Sc8C3OS4 (R-3m) by r²SCAN -> reflectance contrast between polarisations at 633 nm 3 points, average interband ε_2 from 800 to 2500 nm 1.3, ⟨σ_abs⟩/V over the 700–1350 nm band for a small sphere in H₂O 13.8 μm² per μm³, ⟨σ_abs⟩/V over the 400–700 nm band for a small sphere in H₂O 10.8 μm² per μm³
Co12PaB6 (R-3m) by r²SCAN -> net magnetization 0.46 μ_B/atom
yttrium scandate (P63cm) by HSE -> calculated electronic band gap 4.87 eV; vs measured: YScO3 (amorphous): band gap = 6.0 eV (film)
Ta3Ti5Ba3NaO21 (Cmc21) by at 0 K, LDA -> maximum r_ij^S 3.23 pm/V, maximum clamped electro-optic figure of merit n³r 43.6 pm/V, largest clamped electro-optic figure of merit n³r/ε with ε along the field 0.77 pm/V
δ-GaSe (P63mc) by r2SCAN+D4 -> static dielectric constant ε_0 8.8; vs measured: GaSe (phase not stated): static permittivity = 6.2 (along c)
InZn2AgTe4 (I-42m) by r2SCAN+rVV10 -> mass per unit volume 5.85 g/cc, E_compound − E_competing phases 10 meV/atom, atomization energy per atom 2.82 eV atom⁻¹
rhombohedral calcium uranate (01-12) by r²SCAN -> ionization potential 6.80 eV
RuNi2 (Immm) by r²SCAN -> B_0 210 GPa